{"compound": "Rb2SrSnPbSe4", "space_group": "Cm, monoclinic", "method": "DFT (PBEsol)", "CBM effective mass [m0]": 0.31}